## H-covered 4H-SiC(000-1), neutral B atom on C's site, 0.98 nm² cell
RPBE//r²SCAN+rVV10 results
remark: r2SCAN+rVV10 missed its lab check
segregation energy from the fifth atomic layer to the top atomic layer (negative if favourable): -0.20 eV
energy change on moving the solute from the fifth to the third atomic layer (negative if favourable): -0.02 eV
segregation energy from the fifth atomic layer to the top atomic layer, with that site's H gone to the gas as ½ H2 (negative if favourable): 0.80 eV